Simulation summary

Task: estimate the r2SCAN+rVV10 shifted to the HSE06 gap result for Cs2Si2Se5 in C2/c.
Answer: threshold energy for direct absorption of 1 per micrometer 3.77 eV, calculated onset energy in excess of the band gap Eg 0.22 eV, threshold energy for direct absorption of 10 per micrometer 3.96 eV, 589 nm absorption coefficient due to k-conserving transitions 0.00 per μm and ideal solar conversion efficiency of a 0.5 micron thick PV cell without phonon-assisted absorption 0.5 %

Q: What does r2SCAN+rVV10 shifted to the HSE06 gap give for ordered MgTe0.75Se0.25 in P-4m2, #115?
A: The threshold energy for direct absorption of 1 per micrometer is 3.15 eV, the calculated onset energy in excess of the band gap Eg is 0.09 eV, the threshold energy for direct absorption of 10 per micrometer is 4.33 eV, the 589 nm absorption coefficient due to k-conserving transitions is 0.00 per μm and the ideal solar conversion efficiency of a 0.5 micron thick PV cell without phonon-assisted absorption is 3.1 %.

Task: estimate the r2SCAN shifted to the HSE06 gap result for K3NaO6Pt2 in C2/m, #12.
Answer: threshold energy for direct absorption of 1 per micrometer 3.24 eV, calculated onset energy in excess of the band gap Eg 0.15 eV, threshold energy for direct absorption of 10 per micrometer 3.38 eV, 589 nm absorption coefficient due to k-conserving transitions 0.00 per μm and ideal solar conversion efficiency of a 0.5 micron thick PV cell without phonon-assisted absorption 2.4 %

Q: What does r2SCAN shifted to the HSE06 gap give for platinum(II) sulfate in P4_2/m, #84?
A: The threshold energy for direct absorption of 1 per micrometer is 4.39 eV, the calculated onset energy in excess of the band gap Eg is 0.28 eV, the threshold energy for direct absorption of 10 per micrometer is 4.43 eV, the 589 nm absorption coefficient due to k-conserving transitions is 0.00 per μm and the ideal solar conversion efficiency of a 0.5 micron thick PV cell without phonon-assisted absorption is 0.0 %.

Task: estimate the r2SCAN shifted to the HSE06 gap result for Ba3ZnTiWO9 in P63mc.
Answer: threshold energy for direct absorption of 1 per micrometer 4.64 eV, calculated onset energy in excess of the band gap Eg 0.23 eV, threshold energy for direct absorption of 10 per micrometer 4.93 eV, 589 nm absorption coefficient due to k-conserving transitions 0.00 per μm and ideal solar conversion efficiency of a 0.5 micron thick PV cell without phonon-assisted absorption 0.0 %

Task: estimate the r2SCAN shifted to the HSE06 gap result for CsSr2TaO5 in Immm.
Answer: threshold energy for direct absorption of 1 per micrometer 5.22 eV, calculated onset energy in excess of the band gap Eg 0.28 eV, threshold energy for direct absorption of 10 per micrometer 5.63 eV, 589 nm absorption coefficient due to k-conserving transitions 0.00 per μm and ideal solar conversion efficiency of a 0.5 micron thick PV cell without phonon-assisted absorption 0.0 %

Task: estimate the r2SCAN+rVV10 shifted to the HSE06 gap result for Br6NaRbRe in P-31c, #163.
Answer: threshold energy for direct absorption of 1 per micrometer 3.06 eV, calculated onset energy in excess of the band gap Eg 0.13 eV, threshold energy for direct absorption of 10 per micrometer 3.17 eV, 589 nm absorption coefficient due to k-conserving transitions 0.00 per μm and ideal solar conversion efficiency of a 0.5 micron thick PV cell without phonon-assisted absorption 2.5 %

Q: What does r2SCAN+U shifted to the HSE06 gap give for iron oxyfluoride in P4_2/m, #84?
A: The threshold energy for direct absorption of 1 per micrometer is 3.89 eV, the calculated onset energy in excess of the band gap Eg is 0.10 eV, the threshold energy for direct absorption of 10 per micrometer is 4.02 eV, the 589 nm absorption coefficient due to k-conserving transitions is 0.00 per μm and the ideal solar conversion efficiency of a 0.5 micron thick PV cell without phonon-assisted absorption is 0.1 %.

Task: estimate the r2SCAN+rVV10 shifted to the HSE06 gap result for ClCsO6Sb4 in P6/mmm, #191.
Answer: threshold energy for direct absorption of 1 per micrometer 4.27 eV, calculated onset energy in excess of the band gap Eg 0.34 eV, threshold energy for direct absorption of 10 per micrometer 4.33 eV, 589 nm absorption coefficient due to k-conserving transitions 0.00 per μm and ideal solar conversion efficiency of a 0.5 micron thick PV cell without phonon-assisted absorption 0.0 %

Task: estimate the r2SCAN shifted to the HSE06 gap result for YSiBO5 in P31.
Answer: threshold energy for direct absorption of 1 per micrometer 7.65 eV, calculated onset energy in excess of the band gap Eg 0.45 eV, threshold energy for direct absorption of 10 per micrometer 7.99 eV, 589 nm absorption coefficient due to k-conserving transitions 0.00 per μm and ideal solar conversion efficiency of a 0.5 micron thick PV cell without phonon-assisted absorption 0.0 %

Task: estimate the r2SCAN shifted to the HSE06 gap result for lanthanum magnesium pentaborate in P2_1/c, #14.
Answer: threshold energy for direct absorption of 1 per micrometer 7.86 eV, calculated onset energy in excess of the band gap Eg 0.07 eV, threshold energy for direct absorption of 10 per micrometer 8.24 eV, 589 nm absorption coefficient due to k-conserving transitions 0.00 per μm and ideal solar conversion efficiency of a 0.5 micron thick PV cell without phonon-assisted absorption 0.0 %

Q: What does r2SCAN shifted to the HSE06 gap give for ScAsO4·H2O in P-1, #2?
A: The threshold energy for direct absorption of 1 per micrometer is 6.72 eV, the calculated onset energy in excess of the band gap Eg is 0.21 eV, the threshold energy for direct absorption of 10 per micrometer is 6.99 eV, the 589 nm absorption coefficient due to k-conserving transitions is 0.00 per μm and the ideal solar conversion efficiency of a 0.5 micron thick PV cell without phonon-assisted absorption is 0.0 %.

Q: What does r2SCAN shifted to the HSE06 gap give for K2O11Ta4 in R-3c, #167?
A: The threshold energy for direct absorption of 1 per micrometer is 5.06 eV, the calculated onset energy in excess of the band gap Eg is 0.17 eV, the threshold energy for direct absorption of 10 per micrometer is 5.25 eV, the 589 nm absorption coefficient due to k-conserving transitions is 0.00 per μm and the ideal solar conversion efficiency of a 0.5 micron thick PV cell without phonon-assisted absorption is 0.0 %.

Task: estimate the r2SCAN+rVV10 shifted to the HSE06 gap result for C16H11ClO2 in P-1, #2.
Answer: threshold energy for direct absorption of 1 per micrometer 3.62 eV, calculated onset energy in excess of the band gap Eg 0.03 eV, threshold energy for direct absorption of 10 per micrometer 3.68 eV, 589 nm absorption coefficient due to k-conserving transitions 0.00 per μm and ideal solar conversion efficiency of a 0.5 micron thick PV cell without phonon-assisted absorption 0.8 %

Q: What does r2SCAN+rVV10 shifted to the HSE06 gap give for C8H20BiCuI5N in P-1?
A: The threshold energy for direct absorption of 1 per micrometer is 3.08 eV, the calculated onset energy in excess of the band gap Eg is 0.07 eV, the threshold energy for direct absorption of 10 per micrometer is 3.57 eV, the 589 nm absorption coefficient due to k-conserving transitions is 0.00 per μm and the ideal solar conversion efficiency of a 0.5 micron thick PV cell without phonon-assisted absorption is 3.5 %.

Q: What does r2SCAN+rVV10 shifted to the HSE06 gap give for C20H17NO2 in P1, #1?
A: The threshold energy for direct absorption of 1 per micrometer is 3.32 eV, the calculated onset energy in excess of the band gap Eg is 0.04 eV, the threshold energy for direct absorption of 10 per micrometer is 3.34 eV, the 589 nm absorption coefficient due to k-conserving transitions is 0.00 per μm and the ideal solar conversion efficiency of a 0.5 micron thick PV cell without phonon-assisted absorption is 2.1 %.